Relaxed structures from a DFT study of interstitial O near the interface of orthorhombic Hf0.5Zr0.5O2(100) on amorphous SiO2

They can include metastable forms and reference structures, such as a clean host or a free molecule. Learned potentials proposed many of the starting structures, and made any amorphous part.

A periodic cell (Hf25O175Si37Zr25, charge +1, net moment 1 μB), relaxed in r2SCAN:
262
Lattice="11.3069 0 0 0.0483 11.343 0 0 0 25.8547" pbc="T T T"
O 9.661 8.001 0.048
O 11.151 10.276 0.042
O 6.664 1.174 0.129
O 2.82 6.002 0.053
O 4.734 7.774 0.2
O 7.117 8.752 0.194
O 9.264 1.877 0.297
O 0.331 6.782 0.301
O 4.867 4.203 0.408
O 2.404 10.866 0.362
Zr 9.109 4.121 0.946
Zr 2.423 1.852 0.972
Hf 1.064 4.966 0.968
Zr 4.619 5.952 1.248
Zr 11.328 8.613 1.195
Zr 6.901 10.802 1.21
Hf 10.469 0.626 1.449
Hf 5.902 2.849 1.353
Hf 3.645 9.555 1.375
Hf 8.278 7.363 1.463
O 4.265 1.619 1.79
O 10.918 3.683 1.831
O 6.562 6.25 1.839
O 1.954 8.437 1.758
O 8.805 10.758 1.813
O 7.696 3.366 2.425
O 5.409 10.14 2.444
O 0.961 1.097 2.474
O 2.029 3.435 2.452
O 3.21 5.618 2.606
O 8.892 5.646 2.586
O 9.965 7.938 2.586
O 6.524 1.091 2.721
O 4.197 7.965 2.73
O 11.064 10.25 2.686
O 0.714 6.145 2.92
O 5.301 4.034 3.033
O 7.526 8.64 2.977
O 3.061 10.745 3.024
O 9.806 1.642 3.117
Zr 0.277 2.877 3.64
Zr 2.436 7.338 3.635
Zr 4.705 0.592 3.675
Zr 7.053 5.137 3.669
Zr 9.288 9.719 3.742
Hf 7.979 1.851 4.026
Hf 3.443 4.108 4.008
Hf 10.327 6.325 4.041
Hf 5.708 8.616 4.011
Hf 1.261 10.92 4.008
O 3.51 2.014 4.451
O 10.347 4.265 4.512
O 5.848 6.556 4.483
O 1.269 8.818 4.457
O 8.101 11.13 4.531
O 0.519 1.31 5.042
O 5.084 10.373 5.047
O 7.313 3.587 5.066
O 2.78 5.838 5.099
O 9.594 8.115 5.076
O 1.7 3.58 5.238
O 8.494 5.852 5.227
O 6.179 1.33 5.31
O 3.975 8.107 5.293
O 10.752 10.409 5.269
O 4.693 4.274 5.717
O 0.228 6.551 5.707
O 6.996 8.844 5.691
O 2.491 11.101 5.71
O 9.179 2.038 5.766
Zr 2.328 1.828 6.307
Zr 9.121 4.108 6.323
Zr 4.595 6.37 6.31
Zr 0.096 8.656 6.289
Zr 6.875 10.928 6.315
Hf 10.38 0.659 6.636
Hf 8.15 7.446 6.616
Hf 3.673 9.704 6.632
Hf 5.867 2.914 6.68
Hf 1.385 5.153 6.673
O 6.453 6.25 7.113
O 1.946 8.58 7.124
O 4.161 1.752 7.184
O 10.971 3.998 7.165
O 8.705 10.848 7.174
O 0.848 1.15 7.606
O 7.64 3.458 7.731
O 3.16 5.681 7.696
O 9.925 7.972 7.652
O 5.432 10.253 7.675
O 11.055 10.241 7.835
O 2.015 3.413 7.946
O 8.802 5.713 7.856
O 4.295 8.005 7.881
O 6.554 1.181 7.971
O 0.769 6.28 8.347
O 7.537 8.575 8.339
O 9.784 1.775 8.426
O 5.249 3.974 8.425
O 3.083 10.841 8.381
Zr 6.961 5.247 8.939
Zr 2.523 7.456 8.903
Zr 9.237 9.758 8.91
Zr 4.772 0.663 8.985
Zr 0.198 2.91 8.973
Hf 10.232 6.445 9.205
Hf 1.238 10.846 9.161
Hf 5.719 8.727 9.311
Hf 7.952 1.952 9.37
Hf 3.438 4.061 9.375
O 1.215 8.786 9.65
O 5.706 6.63 9.689
O 10.322 4.378 9.832
O 3.546 1.99 9.999
O 8.298 11.299 9.972
O 0.649 1.236 10.116
O 9.623 8.18 10.249
O 2.737 5.848 10.27
O 5.165 10.486 10.275
O 7.314 3.726 10.423
O 8.426 6.004 10.419
O 10.73 10.406 10.377
O 6.202 1.478 10.635
O 1.616 3.567 10.642
O 3.907 8.232 10.553
O 11.328 6.57 11.035
O 7.041 8.975 10.951
O 4.676 4.324 11.06
O 2.263 10.851 11.13
O 9.178 2.227 11.154
Zr 2.193 1.567 11.536
Zr 9.052 4.305 11.52
Zr 4.463 6.435 11.471
Zr 0.161 8.694 11.471
Hf 10.014 0.433 11.688
Zr 6.76 10.982 11.706
Hf 1.242 5.285 11.88
Hf 8.258 7.588 11.861
Hf 5.911 3.065 12.128
O 6.399 6.421 12.164
O 1.861 8.247 12.295
Hf 3.376 9.542 12.337
O 10.873 4.008 12.54
O 0.287 1.497 12.615
O 8.487 11.131 12.61
O 3.023 5.82 12.857
O 9.912 8.213 12.902
O 3.488 0.971 12.975
O 8.787 5.836 13.017
O 11.002 10.356 12.967
O 5.203 10.398 13.12
O 6.1 1.287 13.152
O 7.451 3.839 13.236
O 4.626 7.782 13.196
O 1.898 3.287 13.286
Si 0.285 2.879 13.433
O 7.309 8.327 13.547
O 4.53 3.421 13.582
Si 6.119 7.282 13.585
Si 4.815 0.514 13.808
O 0.811 5.87 13.798
Si 10.362 9.305 14.043
Si 7.808 5.181 14.162
O 2.721 9.88 14.195
Si 2.292 6.13 14.349
Si 3.165 3.511 14.404
O 6.486 6.057 14.625
O 0.332 8.724 14.829
O 11.029 2.646 14.878
O 2.896 4.887 15.199
O 2.567 7.451 15.208
Si 1.9 8.932 15.199
O 9.233 9.632 15.153
O 4.771 0.677 15.431
O 2.851 2.338 15.479
O 8.676 4.974 15.499
O 0.353 0.247 16.02
Si 11.044 1.721 16.205
Si 4.095 1.834 16.38
O 9.513 7.349 16.418
O 5.037 3.166 16.529
O 9.486 1.545 16.599
Si 9.224 8.938 16.635
Si 9.406 5.767 16.722
O 1.814 9.526 16.721
O 10.797 4.989 17.023
Si 0.567 10.447 17.185
O 0.53 2.587 17.314
O 7.48 3.086 17.301
O 7.796 9.148 17.425
O 10.473 9.631 17.427
Si 6.025 3.608 17.733
Si 8.669 2.165 17.845
O 3.667 1.412 17.89
Si 11.07 3.785 18.088
O 6.094 5.19 18.104
O 8.644 5.598 18.123
O 0.902 11.226 18.565
O 8.02 0.951 18.676
O 9.715 3.09 18.685
Si 7.059 8.927 18.882
Si 7.324 5.827 18.987
O 5.54 2.805 19.051
O 5.436 9.082 19.137
Si 4.247 1.883 19.349
O 0.683 4.312 19.278
O 7.283 7.394 19.304
O 1.263 6.907 19.676
O 7.752 9.969 19.906
Si 8.407 0.075 19.972
Si 0.277 10.919 20.024
O 10.034 11.261 20.049
O 4.726 0.577 20.145
Si 1.09 5.43 20.329
O 0.469 9.347 20.27
O 3.277 2.683 20.394
O 7.431 5.049 20.394
O 3.039 8.764 20.38
Si 1.534 8.209 20.61
Si 4.651 8.82 20.551
O 2.5 5.074 21.012
O 0.926 0.464 21.164
O 5.006 4.46 21.2
O 7.954 0.903 21.26
O 5.134 7.45 21.28
Si 3.522 3.92 21.445
O 11.296 5.536 21.527
Si 4.669 0.17 21.713
Si 6.533 4.638 21.665
O 5.028 9.94 21.663
O 1.179 7.786 22.155
O 7.118 3.264 22.251
O 3.233 0.421 22.355
Si 7.199 1.669 22.426
Si 1.664 0.66 22.567
O 5.727 1.024 22.586
O 6.5 5.822 22.79
Si 0.373 6.495 22.773
Si 5.399 7.01 22.809
O 3.399 3.629 23.047
O 1.377 2.134 23.18
O 4.017 6.528 23.507
O 1.505 5.817 23.72
O 10.386 6.772 23.69
O 5.934 8.261 23.712
O 1.216 10.918 23.684
O 8.086 1.452 23.77
Si 2.507 2.833 24.147
Si 2.703 6.638 24.428
O 2.305 8.219 24.776
O 3.298 1.71 24.986
Si 5.645 8.782 25.186
Si 7.905 1.954 25.263
Si 10.176 6.452 25.28
O 7.644 9.913 25.269
Si 1.102 11.107 25.268
O 1.887 3.573 25.52
O 10.678 4.797 25.531
O 7.446 3.467 25.628
O 5.05 10.185 25.706
O 0.58 1.234 25.803
O 8.637 5.905 25.827

A periodic cell (Hf25O175Si37Zr25, charge -1, net moment 1 μB), relaxed in r2SCAN:
262
Lattice="11.3069 0 0 0.0483 11.343 0 0 0 25.8547" pbc="T T T"
O 9.682 7.974 0.039
O 6.463 1.175 0.118
O 2.859 5.997 0.147
O 11.243 10.222 0.065
O 4.9 7.631 0.208
O 0.343 6.763 0.309
O 7.212 8.771 0.315
O 9.338 1.957 0.416
O 4.884 4.148 0.37
O 2.482 10.927 0.37
Zr 2.424 1.83 0.948
Zr 9.085 4.081 0.916
Hf 1.076 4.962 0.95
Hf 3.582 9.305 1.068
Zr 6.852 10.775 1.114
Zr 11.309 8.566 1.218
Hf 5.938 2.814 1.314
Zr 4.626 5.839 1.301
Hf 10.464 0.571 1.419
Hf 8.228 7.376 1.424
O 4.238 1.628 1.789
O 10.917 3.711 1.847
O 8.776 10.723 1.833
O 6.58 6.179 1.856
O 1.89 8.444 1.886
O 5.366 10.073 2.349
O 0.933 1.068 2.444
O 2.023 3.392 2.447
O 7.682 3.341 2.464
O 8.888 5.61 2.6
O 9.923 7.916 2.584
O 6.516 1.026 2.704
O 3.167 5.577 2.653
O 4.179 7.9 2.66
O 11.042 10.21 2.705
O 0.694 6.149 2.938
O 5.268 4.063 3.006
O 3.031 10.711 3.02
O 9.801 1.6 3.127
O 7.519 8.566 3.056
Zr 4.634 0.509 3.571
Zr 0.248 2.841 3.605
Zr 7.056 5.12 3.65
Zr 2.431 7.325 3.621
Zr 9.26 9.682 3.735
Hf 5.665 8.598 3.94
Hf 7.954 1.814 4.007
Hf 3.429 4.065 4.006
Hf 10.299 6.297 4.015
Hf 1.267 10.874 3.971
O 3.503 1.967 4.456
O 10.334 4.235 4.528
O 5.809 6.532 4.483
O 1.248 8.788 4.504
O 8.09 11.099 4.543
O 0.517 1.268 5.03
O 5.073 10.342 5.017
O 7.296 3.556 5.076
O 2.759 5.806 5.127
O 9.579 8.081 5.084
O 1.679 3.546 5.24
O 8.466 5.828 5.235
O 6.18 1.301 5.32
O 3.938 8.087 5.26
O 10.715 10.376 5.281
O 4.68 4.244 5.725
O 0.191 6.515 5.728
O 6.954 8.814 5.703
O 2.469 11.066 5.724
O 9.17 2.014 5.768
Zr 2.317 1.792 6.274
Zr 9.11 4.082 6.299
Zr 4.581 6.348 6.271
Zr 0.082 8.626 6.273
Zr 6.855 10.895 6.282
Hf 10.373 0.629 6.603
Hf 8.125 7.428 6.593
Hf 3.663 9.678 6.603
Hf 5.865 2.88 6.656
Hf 1.372 5.128 6.656
O 6.432 6.227 7.117
O 1.937 8.555 7.136
O 4.146 1.732 7.187
O 10.955 3.973 7.175
O 8.683 10.834 7.182
O 0.827 1.132 7.604
O 7.627 3.436 7.736
O 3.15 5.656 7.707
O 9.895 7.959 7.659
O 5.406 10.239 7.666
O 11.045 10.217 7.833
O 2.001 3.39 7.949
O 8.786 5.692 7.854
O 4.288 7.983 7.869
O 6.537 1.161 7.984
O 7.518 8.562 8.348
O 9.768 1.752 8.438
O 5.241 3.951 8.433
O 0.757 6.266 8.353
O 3.068 10.819 8.383
Zr 6.942 5.23 8.916
Zr 2.509 7.439 8.879
Zr 9.222 9.748 8.888
Zr 4.747 0.649 8.963
Zr 0.179 2.892 8.953
Hf 1.221 10.836 9.143
Hf 10.213 6.436 9.184
Hf 3.424 4.055 9.348
Hf 5.702 8.717 9.291
Hf 7.933 1.941 9.354
O 5.69 6.619 9.693
O 1.21 8.776 9.656
O 10.307 4.368 9.829
O 3.53 1.979 9.998
O 8.286 11.288 9.985
O 0.635 1.22 10.12
O 9.608 8.17 10.249
O 2.727 5.838 10.273
O 5.159 10.475 10.267
O 7.298 3.717 10.43
O 8.409 5.997 10.41
O 10.715 10.396 10.369
O 6.188 1.471 10.644
O 1.599 3.558 10.641
O 3.891 8.222 10.558
O 11.312 6.563 11.029
O 7.018 8.964 10.959
O 4.657 4.311 11.066
O 2.261 10.845 11.134
O 9.164 2.224 11.157
Zr 2.18 1.567 11.521
Zr 9.045 4.299 11.5
Zr 4.457 6.42 11.46
Zr 0.143 8.686 11.453
Hf 9.996 0.43 11.67
Zr 6.75 10.977 11.691
Hf 8.243 7.58 11.842
Hf 1.235 5.282 11.861
Hf 5.906 3.061 12.116
O 6.391 6.401 12.167
O 1.836 8.244 12.307
Hf 3.361 9.525 12.314
O 10.866 4.013 12.526
O 0.267 1.498 12.624
O 8.476 11.127 12.61
O 3.006 5.827 12.855
O 9.893 8.211 12.896
O 3.473 1 12.978
O 8.783 5.832 13.004
O 10.992 10.356 12.952
O 5.174 10.4 13.107
O 6.09 1.285 13.157
O 7.448 3.83 13.246
O 4.62 7.767 13.2
O 1.892 3.293 13.28
Si 0.278 2.89 13.421
O 7.3 8.314 13.548
O 4.531 3.433 13.593
Si 6.113 7.268 13.581
Si 4.796 0.517 13.795
O 0.792 5.872 13.79
Si 10.34 9.313 14.023
Si 7.812 5.178 14.151
O 2.708 9.881 14.186
Si 2.27 6.14 14.34
Si 3.158 3.522 14.396
O 6.489 6.049 14.629
O 0.302 8.743 14.834
O 11.034 2.707 14.881
O 9.206 9.649 15.128
O 2.881 4.898 15.194
O 2.529 7.459 15.214
Si 1.874 8.948 15.189
O 4.752 0.674 15.423
O 2.842 2.355 15.483
O 8.698 4.999 15.488
O 0.359 0.308 15.982
Si 11.056 1.781 16.203
Si 4.085 1.834 16.373
O 9.494 7.387 16.442
O 5.035 3.161 16.524
O 9.501 1.582 16.6
Si 9.2 8.981 16.619
Si 9.403 5.798 16.719
O 1.784 9.567 16.709
O 10.8 5.042 17.051
Si 0.545 10.51 17.154
O 0.529 2.651 17.322
O 7.478 3.088 17.296
O 7.767 9.201 17.402
O 10.443 9.704 17.395
Si 6.019 3.602 17.728
Si 8.675 2.182 17.85
O 3.669 1.404 17.886
Si 11.061 3.833 18.117
O 6.074 5.184 18.096
O 8.619 5.593 18.101
O 0.802 0.005 18.509
O 8.047 0.959 18.679
O 9.707 3.118 18.692
Si 7.047 8.955 18.868
O 5.546 2.785 19.038
Si 7.303 5.842 18.966
O 7.275 7.415 19.237
O 5.435 9.101 19.172
Si 4.25 1.871 19.35
O 0.628 4.35 19.343
O 1.257 6.921 19.69
O 7.777 9.97 19.89
Si 8.417 0.082 19.984
Si 0.291 10.965 19.98
O 4.734 0.57 20.15
O 0.53 9.387 20.069
O 10.043 11.273 20.083
O 3.273 2.679 20.377
O 7.425 5.112 20.387
Si 1.117 5.459 20.379
O 3.066 8.749 20.417
Si 1.529 8.254 20.58
Si 4.676 8.82 20.607
O 2.574 5.106 20.939
O 0.96 0.446 21.148
O 5.023 4.429 21.158
O 7.929 0.88 21.267
O 5.191 7.467 21.336
Si 3.534 3.925 21.424
Si 6.533 4.646 21.649
Si 4.687 0.185 21.732
O 0.129 5.559 21.66
O 5.06 9.956 21.699
O 1.047 7.962 22.101
O 7.16 3.271 22.151
O 3.244 0.434 22.345
Si 7.211 1.698 22.433
Si 1.676 0.656 22.569
O 5.727 1.07 22.587
O 6.47 5.767 22.814
Si 0.428 6.642 22.841
Si 5.448 7.026 22.884
O 3.365 3.67 23.019
O 1.379 2.139 23.147
O 4.06 6.699 23.626
O 8.102 1.55 23.75
O 10.381 6.792 23.697
O 6.186 8.191 23.75
O 1.24 10.909 23.674
O 1.602 6.212 23.844
Si 2.497 2.851 24.129
Si 2.809 6.951 24.666
O 3.299 1.728 24.946
O 2.632 8.479 25.16
Si 10.17 6.435 25.284
Si 5.877 8.639 25.257
Si 1.162 11.072 25.268
Si 7.974 1.642 25.354
O 8.441 11.229 25.421
O 1.86 3.579 25.484
O 10.676 4.79 25.514
O 5.201 10.075 25.572
O 7.488 3.273 25.689
O 0.587 1.194 25.772
O 8.618 5.891 25.809

A periodic cell (Hf25O175Si37Zr25), relaxed in r2SCAN:
262
Lattice="11.3069 0 0 0.0483 11.343 0 0 0 25.8547" pbc="T T T"
O 11.134 10.35 0.019
O 2.849 6.048 0.178
O 4.9 7.78 0.24
O 6.783 1.205 0.256
O 9.328 1.956 0.281
O 0.291 6.806 0.345
O 7.154 8.825 0.328
O 4.912 4.209 0.415
O 2.381 10.956 0.405
Hf 1.074 4.995 0.928
Zr 2.415 1.884 0.952
Zr 9.115 4.165 0.957
Hf 3.457 9.3 1.081
Zr 11.266 8.669 1.151
Zr 4.641 5.946 1.281
Zr 6.914 10.755 1.253
Hf 10.48 0.68 1.441
Hf 5.908 2.848 1.374
Hf 8.212 7.447 1.403
O 8.848 10.774 1.741
O 4.255 1.657 1.765
O 10.925 3.711 1.824
O 6.58 6.267 1.891
O 1.813 8.443 1.907
O 5.257 10.124 2.157
O 7.695 3.349 2.433
O 2.037 3.462 2.432
O 0.951 1.137 2.467
O 9.915 7.966 2.548
O 8.888 5.645 2.596
O 3.262 5.623 2.689
O 4.13 7.958 2.675
O 11.063 10.274 2.68
O 6.492 1.009 2.772
O 5.315 4.027 3.049
O 0.715 6.117 2.95
O 7.483 8.779 2.967
O 3.002 10.731 3.011
O 9.793 1.661 3.119
Zr 4.583 0.528 3.572
Zr 0.276 2.898 3.628
Zr 2.405 7.336 3.649
Zr 7.066 5.142 3.668
Zr 9.302 9.734 3.731
Hf 5.656 8.601 3.921
Hf 7.951 1.843 4.032
Hf 3.449 4.104 4.024
Hf 10.312 6.329 4.014
Hf 1.259 10.918 3.99
O 3.504 2.003 4.441
O 10.336 4.272 4.52
O 5.834 6.574 4.473
O 1.255 8.829 4.513
O 8.134 11.138 4.537
O 5.098 10.351 4.945
O 0.516 1.315 5.036
O 7.308 3.588 5.076
O 2.761 5.835 5.143
O 9.583 8.123 5.055
O 1.694 3.581 5.238
O 8.479 5.861 5.228
O 3.953 8.108 5.268
O 10.735 10.414 5.28
O 6.2 1.321 5.352
O 4.697 4.281 5.728
O 0.201 6.551 5.716
O 6.965 8.831 5.666
O 2.502 11.113 5.707
O 9.178 2.05 5.768
Zr 2.319 1.828 6.292
Zr 9.117 4.114 6.313
Zr 4.584 6.377 6.298
Zr 0.086 8.656 6.285
Zr 6.869 10.906 6.278
Hf 10.372 0.665 6.62
Hf 8.127 7.457 6.594
Hf 3.659 9.7 6.601
Hf 5.873 2.903 6.674
Hf 1.376 5.16 6.673
O 6.442 6.257 7.114
O 1.941 8.588 7.136
O 4.148 1.768 7.186
O 10.963 4 7.171
O 8.69 10.86 7.176
O 0.838 1.154 7.603
O 9.897 7.981 7.648
O 5.403 10.265 7.63
O 7.636 3.459 7.736
O 3.157 5.684 7.713
O 11.046 10.244 7.837
O 8.789 5.717 7.854
O 4.29 8.008 7.871
O 6.539 1.184 7.996
O 2.004 3.42 7.951
O 0.76 6.297 8.349
O 7.518 8.598 8.327
O 9.776 1.775 8.435
O 5.247 3.977 8.436
O 3.072 10.84 8.376
Zr 6.95 5.248 8.929
Zr 2.518 7.463 8.898
Zr 9.228 9.77 8.897
Zr 4.752 0.67 8.966
Zr 0.187 2.913 8.967
Hf 10.216 6.454 9.192
Hf 1.23 10.852 9.154
Hf 5.711 8.732 9.293
Hf 7.938 1.958 9.366
Hf 3.433 4.071 9.366
O 5.699 6.639 9.692
O 1.21 8.794 9.655
O 10.313 4.385 9.83
O 3.536 1.997 9.999
O 8.293 11.305 9.983
O 0.645 1.24 10.118
O 9.611 8.188 10.244
O 5.175 10.491 10.247
O 2.73 5.856 10.276
O 7.306 3.733 10.429
O 8.416 6.011 10.415
O 10.721 10.414 10.377
O 6.195 1.487 10.649
O 1.607 3.575 10.648
O 3.898 8.239 10.557
O 7.027 8.975 10.95
O 11.314 6.576 11.032
O 4.666 4.328 11.069
O 2.265 10.858 11.133
O 9.171 2.235 11.161
Zr 2.186 1.58 11.531
Zr 9.049 4.312 11.513
Zr 4.459 6.436 11.469
Zr 0.145 8.699 11.462
Hf 10.001 0.44 11.686
Zr 6.753 10.989 11.693
Hf 1.235 5.296 11.875
Hf 8.246 7.592 11.851
Hf 5.91 3.071 12.129
O 6.394 6.413 12.169
O 1.842 8.247 12.299
Hf 3.36 9.537 12.327
O 10.871 4.018 12.536
O 0.275 1.505 12.624
O 8.476 11.134 12.613
O 3.014 5.83 12.86
O 9.9 8.215 12.897
O 3.479 0.999 12.979
O 8.786 5.841 13.014
O 10.989 10.36 12.966
O 5.181 10.406 13.098
O 6.095 1.291 13.159
O 7.454 3.84 13.247
O 4.623 7.778 13.203
O 1.895 3.294 13.292
Si 0.28 2.892 13.434
O 7.301 8.328 13.544
O 4.534 3.435 13.596
Si 6.117 7.278 13.586
Si 4.803 0.519 13.798
O 0.802 5.876 13.801
Si 10.348 9.306 14.038
Si 7.817 5.184 14.164
O 2.71 9.883 14.19
Si 3.164 3.519 14.408
Si 2.283 6.138 14.35
O 6.497 6.061 14.634
O 0.317 8.733 14.833
O 11.024 2.686 14.885
O 9.214 9.617 15.148
O 2.89 4.896 15.202
O 2.55 7.459 15.215
Si 1.887 8.943 15.197
O 4.758 0.665 15.424
O 2.854 2.349 15.49
O 8.696 4.984 15.5
O 0.365 0.283 15.977
Si 11.062 1.756 16.208
Si 4.09 1.817 16.384
O 9.519 7.353 16.463
O 9.514 1.547 16.626
O 5.048 3.135 16.556
Si 9.221 8.945 16.64
Si 9.413 5.764 16.739
O 1.8 9.554 16.715
O 10.809 5.005 17.06
Si 0.557 10.492 17.156
O 0.548 2.623 17.319
O 7.496 3.045 17.334
O 7.792 9.147 17.432
O 10.463 9.677 17.408
Si 6.035 3.544 17.773
O 3.655 1.368 17.884
Si 8.7 2.146 17.884
Si 11.087 3.8 18.126
O 8.631 5.548 18.121
O 6.091 5.118 18.178
O 0.867 11.335 18.505
O 8.08 0.928 18.729
O 9.739 3.083 18.716
Si 7.085 8.896 18.901
Si 7.335 5.786 19.019
O 5.562 2.683 19.056
O 5.474 9.041 19.201
O 0.668 4.319 19.342
O 7.315 7.36 19.29
Si 4.24 1.801 19.354
O 1.288 6.892 19.702
O 7.812 9.921 19.918
Si 8.459 0.027 20.012
Si 0.334 10.947 19.982
O 4.681 0.479 20.147
O 0.595 9.374 20.085
O 10.083 11.22 20.108
O 3.279 2.624 20.391
O 7.479 5.058 20.447
Si 1.159 5.425 20.38
O 3.109 8.701 20.44
Si 1.571 8.222 20.589
Si 4.716 8.76 20.632
O 2.622 5.072 20.936
O 1.002 0.461 21.13
O 5.079 4.32 21.139
O 7.995 0.802 21.325
Si 3.572 3.878 21.413
O 5.213 7.398 21.362
Si 4.686 0.122 21.734
Si 6.565 4.565 21.683
O 0.167 5.518 21.664
O 5.097 9.9 21.727
O 1.084 7.926 22.113
O 7.224 3.208 22.227
O 3.26 0.374 22.388
Si 7.231 1.621 22.449
O 5.727 1.05 22.545
Si 1.698 0.665 22.558
Si 0.438 6.613 22.834
O 6.424 5.661 22.865
Si 5.461 6.964 22.911
O 3.422 3.671 23.023
O 1.426 2.156 23.133
O 4.053 6.746 23.675
O 10.386 6.798 23.682
O 1.196 10.959 23.674
O 8.066 1.404 23.823
O 6.276 8.082 23.756
O 1.585 6.175 23.875
Si 2.533 2.869 24.124
Si 2.769 6.968 24.671
O 3.319 1.749 24.969
O 4.541 9.907 24.992
O 5.941 10.504 25.043
Si 5.851 8.76 25.143
O 2.495 8.477 25.183
Si 7.945 1.993 25.294
Si 10.167 6.485 25.273
Si 1.105 11.157 25.257
O 1.888 3.619 25.469
O 10.67 4.825 25.509
O 7.468 3.504 25.616
O 0.586 1.294 25.776
O 8.635 5.95 25.84
O 9.654 8.051 25.836
